When a C atom (in a molecule with no bond to the surface; bonded to 2 H, O and C; one of 2 alike) of intact adsorbed ethylene glycol on α-cristobalite SiO$_2$(101) surface with 4.9 single silanol groups per nm² (surface coverage 0.61 nm⁻²) is calculated with PBEsol ΔSCF on r2SCAN+rVV10 geometries (remark: its lab check passed, but had no case like this), the binding energy E$_b$ of the carbon 1s level with respect to the vacuum level of the surface without adsorbates (calibrated to one measured line) is 292.51 eV.